First-principles data

* non-crystalline InGaZnO4 formed by cooling at 270 kelvin per picosecond, O atom (bonded to 1 In, 1 Ga and 2 Zn; 3.71 Å from the defect) at interstitial H (charge -1; as a hydroxyl; nearest metals Zn at 2.6 Å, In at 2.6 Å, In at 2.7 Å, Ga at 3.0 Å and In at 3.4 Å): HSE06 on r2SCAN geometries (remark: such values missed their lab check; a learned potential made the glass; metals trap two of the electrons, and in HSE06 such forms are almost never as stable as charge +1; the sign means little, as η is near 1) ¹⁷O quadrupole coupling constant (C_Q) -3.61 MHz
* monoclinic ZrO2, O monovacancy (V_O), O site surrounded by 4 Zr atoms averaging 2.21 Å away, m_tot(q = 0) = 0 μB, m_tot(q = -1) = 1 μB: r²SCAN (remark: the host also self-traps holes; such energies were too low in their lab check) vertical emission energy for radiative hole capture at charge state -1 3.53 eV
* free-standing monolayer h-BN with a four-atom hole (one N and its three neighbours) whose 6 rim atoms each carry one H, plus one adsorbed Y atom, at the preferred binding site: r2SCAN+rVV10 distance of the atom from the monolayer mid-plane 2.04 angstrom, Bader partial charge of yttrium 0.47 e, Y magnetic moment (Hirshfeld) 0.55 μ_B, net spin moment 1 μ_B, closest Y–N distance 2.56 angstrom, closest Y–B distance 2.68 angstrom
* nickel silicide NiSi [Pnma, no. 62], MnP prototype, b < a < c setting, uniaxial deformation normal to the (100) plane, in-plane lattice fixed: r²SCAN (remark: not checked against measurements; not well converged with the k-mesh, so an early peak may not be real) ideal strength under uniaxial strain (first maximum of the true stress) 28.9 GPa, critical engineering strain εc at peak tensile stress 21 %, ideal-strength-to-longitudinal-modulus ratio (σ_ideal/M) 0.093
* silver–thallium neutral-atom pair in isolation, lowest-energy electronic solution found, head-on encounter, energy as ECM: scalar-relativistic MP2 (remark: not checked against measurements) r_min at 300 eV 1.016 angstrom
* an isolated pair of neutral Cu and Bi atoms, lowest electronic state found, relative to the separate atoms: scalar-relativistic ωB97M-V (remark: not checked against measurements; lacks spin-orbit coupling, which matters here) potential energy of interaction with the atoms 1.1 Å apart 126.7 eV, potential energy of interaction with the atoms 1.2 Å apart 79.72 eV, potential energy of interaction with the atoms 1.3 Å apart 50.59 eV, potential energy of interaction with the atoms 1.4 Å apart 31.97 eV, potential energy of interaction with the atoms 1.5 Å apart 19.89 eV, potential energy of interaction with the atoms 1.6 Å apart 12.05 eV
* free-standing (100) slab of polar orthorhombic (Pca21) HfO2 with 3 cation layers, polar c axis, bare surfaces: r2SCAN on r2SCAN+rVV10 geometries (remark: not checked against measurements) total energy of the corresponding bulk phase relative to the bulk m-phase (P21/c) 61.7 meV per cation
* Si(100)-(2×1), with one OH and one H on each dimer, and every OH on the same side of the row, Cl atom (bonded to Si of the surface) of reacted SiHCl3 (split into Cl2H2OSi (with OH from the slab, with no bond to the surface) and Cl (on Si)), coverage 0.85 per nm²: HSE06 ΔSCF on r2SCAN+rVV10 geometries (remark: its lab check passed, but had no case like this; other products may be lower) EB(Cl 2p3/2) (adsorbate-free surface E_vac = 0, calibrated to one experimental line) 203.57 eV
* CCH2OH(ads) → CCHOH(ads) + H(ads) on the Ru(0001) surface: harmonic transition-state theory on optB88-vdW//rev-vdW-DF2 (remark: the same calculation in rev-vdW-DF2 missed its lab check on barriers) log10 kf(200 °C) in s⁻¹ 11.9, log10 kf(300 °C) in s⁻¹ 12.1, log10 kf(400 °C) in s⁻¹ 12.3, log10 of the reverse rate constant in s⁻¹ at 300 °C, per site at unit coverages 7.6
* gaseous Mo(O2CH), name: (formato)molybdenum: B2GP-PLYP-D3(BJ)//ωB97X-D3(BJ) (remark: not checked against measurements) VIE 7.49 eV, adiabatic ionisation energy 6.71 eV, vertical electron affinity (VEA) 0.65 eV
* amorphous hydrogenated silicon nitride (SiN:H) with 20 atomic percent hydrogen (simulation cell Si44N62H26), reaction Si-H + HF → Si-F + H2 of one molecule with one Si-H bond, 3 typical bonds, averaged: r2SCAN+rVV10 (remark: barely checked against measurements; the glass is a bond-switching model; probably about 0.2 eV too low, to judge by coupled cluster on molecules) TS energy (relative to the isolated molecule and bare glass) 1.25 eV, E_act with respect to the molecule's most favorable state next to the bond 1.75 eV
* amorphous indium gallium zinc oxide with an atomic ratio of In:Ga:Zn = 2:2:1, O atom (bonded to 2 In and 1 Ga; 2.74 Å from the defect) at interstitial H (charge -1; as H on metal; nearest metals Zn at 1.8 Å, In at 1.8 Å, Ga at 2.5 Å, Ga at 3.1 Å and In at 3.2 Å): r²SCAN (remark: not checked against measurements; a learned potential made the glass; usually not the lowest form at this charge; without the cell's charged background, about 0.2 eV higher per unit of positive charge; with the core hole its sign may differ) initial-state O 1s core-level shift (CLS) from the mean O binding energy in the defect-free film -0.52 eV, initial-state O 1s core-level shift (CLS) from the same atom's binding energy in the pristine structure -0.28 eV
* 5-layer stack of WSe2 in AbA BcB CbC BcB AbA stacking, stacking written from the bottom layer up, anion sites capitalized: optB86b-vdW (remark: not checked against measurements) in-plane lattice parameter a constrained to the monolayer value 3.297 angstrom, layer-layer binding energy per vdW interface 25.13 meV/Å^2, change in electrostatic potential from the bottom vacuum to the top vacuum 0.0 mV, perpendicular 2D polarization P⊥ (positive from bottom to top) 0.000 pC/m
* a-GaZnO (Ga:Zn = 1:1), Zn atom (bonded to 4 O; 3.39 Å from the defect) at an O vacancy holding one H (charge -1; as H on metal; the missing O was bonded to 3 Ga; nearest metals Ga at 1.8 Å, Ga at 1.9 Å, Ga at 2.3 Å, Zn at 3.1 Å and Zn at 3.2 Å): r²SCAN (remark: such values missed their lab check; a learned potential made the glass; metals trap two of the electrons, and in HSE06 such forms are almost never as stable as charge +1) QCC C_Q for Zn-67 10.4 MHz, EFG asymmetry parameter η 0.84
* α-Al2O3, Ge-for-Al substitution (Ge_Al), charge -2, spin 1/2, about C3 symmetry, nucleus: O with 4 Al at 1.87 to 1.99 Å, 2.86 Å from the atom with the most spin, mean of 3 alike: HSE (remark: this charge is never the stable one) principal component of A(¹⁷O) with the smallest absolute value -50.5 MHz, intermediate-magnitude principal value of the ¹⁷O hyperfine tensor -50.5 MHz, ¹⁷O HFC principal value Aii (greatest in magnitude) -66.8 MHz, core correction A1c to the ¹⁷O Fermi-contact hyperfine coupling 3.40 MHz
* α-cristobalite SiO2 (101) with silanol number αOH = 4.9 nm⁻² (single silanols), surface O atom (bonded to Si, and to Hf of the adsorbate; 0.4 Å below the adsorbate-free surface's top heavy atom) beside the adsorbed product of the step O-Hf(C5H5)(NMe2)(OH)* + H2O → O-Hf(C5H5)(OH)2* + HNMe2 (earlier: HfCp(NMe2)3 binds at O-H and loses NMe2 as HNMe2, then H2O replaces the grafted group's NMe2 with OH, releasing HNMe2), at a coverage of 0.61/nm²: r2SCAN+rVV10 (remark: the product may have lower forms) bond length d(O-Si) 1.60 angstrom, length of the O-Hf bond to the adsorbed species 1.94 angstrom
* CsCl-type Mg0.5Hg0.5, geometry optimized at the r²SCAN level: r²SCAN resistivity–mean free path product, constant-λ approximation 8.08 ×10⁻¹⁶ Ω m²
* elementary step Al(CH3CH(CH2)CH3)F* → F* + Al(CH3CH(CH2)CH3)* on the Al/Co termination of CoAl(110): optB88-vdW//rev-vdW-DF2 (remark: this method puts whole depositions too far uphill) reaction energy with each species adsorbed separately 0.56 eV
* bare RuAl(110), surface Ru atom (bonded to 6 Al and 4 Ru, and to I of the adsorbate; level with the adsorbate-free surface's top heavy atom; one of 6 alike) beside reacted TiI4 (split into I3Ti (on Al and Ru) and I (on Al and Ru)), coverage 1.00 per nm²: r2SCAN+rVV10 (remark: other products may be lower) minimum bond distance r_min(Ru–Al) 2.51 angstrom, largest bonded Ru–Al distance 2.64 angstrom, smallest bond length d(Ru–Ru) 2.79 angstrom, largest bond length d(Ru–Ru) 3.17 angstrom, length of the Ru-I bond to the adsorbed species 2.88 angstrom
* indium-doped wurtzite GaN (8.33% of cation sites), zero stress, single Ga44In4N48 SQS, homogeneous polarization switching via the nonpolar h-BN-like phase: r2SCAN+rVV10 (remark: this method missed its lab check; real films switch at far lower fields) Ec,int from the path's maximum slope, forward direction 39.1 MV/cm, backward-switching intrinsic Ec, from the steepest gradient of the energy–polarization path 39.3 MV/cm
* bixbyite In2O3 [Ia-3], Ni on In's site, charge 0, spin 1/2, on the In site with 6 O at a mean 2.18 Å, about Ci symmetry, nucleus: Ni with 6 O at 1.96 to 2.18 Å, part of the defect and with the most spin: HSE (remark: transition-metal guests' couplings missed their lab check; the orbital term is left out, and may be large) b(⁶¹Ni) (A∥ = a_iso + 2b) -65.1 MHz
* gaseous SiH2(NCMe), name: (acetonitrile)dihydridosilicon: CCSD(T)//ωB97X-D3(BJ) (remark: not checked against measurements) VIE 7.33 eV, adiabatic ionisation energy 6.76 eV, adiabatic electron affinity (optimised anion fragmented but still loosely held together) 0.70 eV, vertical photodetachment energy of the anion (loosely associated fragments) 1.52 eV
* gas-phase reaction GeMe2Cl2 → GeMeCl2 + Me: a collision-limit estimate on r2SCAN-D4//PBE0-D3(BJ) (remark: not checked against measurements) common logarithm of an upper bound on the high-pressure-limit rate constant in s⁻¹ at 200 °C -14.6, common logarithm of an upper bound on the high-pressure-limit rate constant in s⁻¹ at 300 °C -8.8, common logarithm of an upper bound on the high-pressure-limit rate constant in s⁻¹ at 400 °C -4.7
* aluminum nitride AlN [P6_3mc, no. 186], ordered alloy formed by replacing 1 out of every 8 Al atoms with Y, wurtzite-type, uncharged Al7YN8 cell in space group P3m1, [0001] tensile loading with all other stresses relaxed to zero: r²SCAN stored elastic energy at 13.8% elongation 169.1 meV atom⁻¹, stored elastic energy at 15% elongation 148.1 meV atom⁻¹